DFT results

According to DFT (PBEsol), rhombohedral BiSr$_{3}$O$_{6}$ (R$\bar{3}$, rhombohedral) has a mean density of states in a window of roughly ±0.4 eV centred on E$_{F}$ of 0.926 states/eV per atom. According to r2SCAN+D3(BJ)-ATM, Mo$_{\mathrm{Nb}}$ (q = 0) in tetragonal Mo$_{5}$NbTi$_{2}$ (I4/mmm, tetragonal) (32-atom cell) has a mean density of states in a window of roughly ±0.4 eV centred on E$_{F}$ of 0.942 states/eV per atom. At the DFT (r2SCAN) level, Va$_{\mathrm{B}}$ (q = 0) (site 1 of 3) in orthorhombic Ti$_{2}$B$_{3}$ (Cmcm, orthorhombic) (50-atom cell) shows a mean density of states in a window of roughly ±0.4 eV centred on E$_{F}$ of 0.342 states/eV per atom. According to DFT (r2SCAN), Cl$_{\mathrm{O}}$ in hexagonal Pb$_{3}$Zr$_{5}$O (P6$_{3}$/mcm, hexagonal) (1 in 4) has a mean density of states in a window of roughly ±0.4 eV centred on E$_{F}$ of 0.515 states/eV per atom. According to DFT (LDA), TiAl2 (Pmmn) has a mean density of states in a window of roughly ±0.4 eV centred on E$_{F}$ of 0.746 states/eV per atom. At the hybrid DFT (HSE06) level, Co substituting for Ni in SrNiGe3 (I4mm) (1 in 5) shows a mean density of states in a window of roughly ±0.4 eV centred on E$_{F}$ of 0.274 states/eV per atom. At the r2SCAN+SOC level, Pb$_{\mathrm{Zr}}$ in rock-salt zirconium(IV) carbide (Fm$\bar{3}$m, cubic) (1 in 16) shows a mean density of states in a window of roughly ±0.4 eV centred on E$_{F}$ of 0.189 states/eV per atom. According to HISS, Sb substituting for P in Ga2AlN2P (P63mc) (1 in 6) has a mean density of states in a window of roughly ±0.4 eV centred on E$_{F}$ of 0.029 states/eV per atom. At the DFT (LDA) level, H$_{\mathrm{i}}$ (q = 0) in tetragonal Sn$_{2}$AlY (P4/mmm, tetragonal) (32-atom cell) shows a mean density of states in a window of roughly ±0.4 eV centred on E$_{F}$ of 0.419 states/eV per atom. According to DFT (r2SCAN), Mg substituting for Ta in L12 TaRh3 (Pm-3m) (1 in 8) has a mean density of states in a window of roughly ±0.4 eV centred on E$_{F}$ of 0.635 states/eV per atom. At the SCAN+rVV10 level, hexagonal Al$_{3}$NiHf$_{2}$ (P6$_{3}$/mmc, hexagonal) shows a mean density of states in a window of roughly ±0.4 eV centred on E$_{F}$ of 0.793 states/eV per atom. According to HISS, tetragonal In$_{6}$AgBa (P4/mmm, tetragonal) has a mean density of states in a window of roughly ±0.4 eV centred on E$_{F}$ of 0.281 states/eV per atom. According to DFT (PBEsol), Sn$_{\mathrm{W}}$ in monoclinic tungsten diarsenide (C2/m, monoclinic) (8.33% Sn) has a mean density of states in a window of roughly ±0.4 eV centred on E$_{F}$ of 0.426 states/eV per atom. According to DFT (r2SCAN), Va$_{\mathrm{Si}}$ (q = 0) (site 1 of 8) in monoclinic NiTi$_{5}$Zr$_{2}$Si$_{8}$ (Pm, monoclinic) (32-atom cell) has a mean density of states in a window of roughly ±0.4 eV centred on E$_{F}$ of 0.546 states/eV per atom. According to SCAN, monoclinic SnGe$_{7}$ (C2/m, monoclinic) has a mean density of states in a window of roughly ±0.4 eV centred on E$_{F}$ of 0.044 states/eV per atom. According to HISS, B$_{\mathrm{i}}$ (q = 0) in cubic Y$_{6}$CaSe$_{8}$ (Fm$\bar{3}$m, cubic) (60-atom cell) (remark: doubtful) has a mean density of states in a window of roughly ±0.4 eV centred on E$_{F}$ of 0.284 states/eV per atom. According to DFT (PBEsol), OsRh4 (C2/m) has a mean density of states in a window of roughly ±0.4 eV centred on E$_{F}$ of 1.160 states/eV per atom, a polycrystalline shear modulus in the Voigt-Reuss-Hill approximation of 189.9 GPa, a Young's modulus E in the Hill approximation of 475.5 GPa, a Voigt-Reuss-Hill Poisson ratio ν$_{VRH}$ of 0.252, a polycrystalline P-wave velocity of 6.239 km s⁻¹ and a transverse sound velocity v$_{t}$ of the polycrystalline aggregate of 3.594 km s⁻¹. According to hybrid DFT (HSE06), Hf$_{\mathrm{Y}}$ (next to 6 S) in monoclinic Y$_{6}$Se$_{2}$S$_{3}$ (C2/m, monoclinic) (1 in 18) has a mean density of states in a window of roughly ±0.4 eV centred on E$_{F}$ of 0.508 states/eV per atom. According to hybrid DFT (HSE06), monoclinic CdZnCu$_{2}$Pt$_{4}$Sc$_{8}$ (P2/m, monoclinic) has a mean density of states in a window of roughly ±0.4 eV centred on E$_{F}$ of 0.466 states/eV per atom and an E$_{mix}$ (ref. Sc$_{4}$Pt$_{2}$CuZn and Sc$_{4}$Pt$_{2}$CuCd, both R$\bar{3}$m) of 0.868 meV per atom. According to DFT (LDA), Se$_{\mathrm{Te}}$ in tetragonal InZrTe (P4/nmm, tetragonal) (1 in 8) has a mean density of states in a window of roughly ±0.4 eV centred on E$_{F}$ of 0.573 states/eV per atom. At the optPBE-vdW level, FeCo4 (P-6m2) shows a mean density of states in a window of roughly ±0.4 eV centred on E$_{F}$ of 1.364 states/eV per atom, a spin polarization near the Fermi level of -9.78 % and a maximum local spin moment of 1.571 Bohr magnetons. According to BLYP, W$_{\mathrm{Ta}}$ (site 3 of 3) in rhombohedral Ta$_{3}$HfC$_{3}$ (R3m, rhombohedral) (1 in 12) has a mean density of states in a window of roughly ±0.4 eV centred on E$_{F}$ of 0.395 states/eV per atom. According to r2SCAN+D3(BJ)-ATM, Au$_{\mathrm{Pd}}$ (site 5 of 7) in orthorhombic Ag$_{3}$Pd$_{13}$ (Amm2, orthorhombic) (1 in 26) has a mean density of states in a window of roughly ±0.4 eV centred on E$_{F}$ of 1.295 states/eV per atom. According to hybrid DFT (HSE06), Nb$_{\mathrm{Ti}}$ (13-fold site) in tetragonal In$_{2}$Ti$_{4}$C (I4$_{1}$/amd, tetragonal) (1 in 16) has a mean density of states in a window of roughly ±0.4 eV centred on E$_{F}$ of 0.498 states/eV per atom.